First-principles data

With HSE06, we obtain for the (110) facet of Pd5Ag4Zn (space group P4/mmm, #123) (d_slab = 6.0 Å) (remark: doubtful: it includes the strain energy of another functional's geometry) a specific surface energy of 1.2 J m⁻².
With WC, we obtain for the (10-10) facet of Sc4Ru3Ga (space group R-3m, #166) (d_slab = 6.5 Å) (remark: doubtful: it includes the strain energy of another functional's geometry) a specific surface energy of 2.1 J m⁻².